Simulation summary

Compound	Symmetry	Functional	Average Mo-site bond length (3 nearest neighbors) [Å]
monoclinic Hf3MoN2	Cc	PBE	2.184
monoclinic HfMoN	Pm	r2SCAN	2.127